Calculated properties

Compound, System, Functional, Remark, Binding energy E_b of the oxygen 1s level with respect to the vacuum level of the surface without adsorbates (calibrated to one measured line) [eV], O 1s chemical shift referenced to the substrate's own O 1s line [eV]
hydroxylated alpha-phase Al2O3 (0001) with 15.3 × 10¹⁴ bridging OH groups per cm², "O atom (in CH3AlClO3; bonded to H and O; accepting an H bond from O, donating an H bond to Cl) of the adsorbed product of the step O-AlMeCl* + O3 → O-AlCl(CH2-OOOH)* (earlier: AlMe2Cl monomer binds at O-H and loses Me as CH4), coverage 0.73 per nm²", PBEsol ΔSCF on r²SCAN+rVV10 geometries, "its lab check passed, but had no case like this; the product may have lower forms; less sure, as electrons probably drifted into a level that the hole pulls down", 537.13, 2.79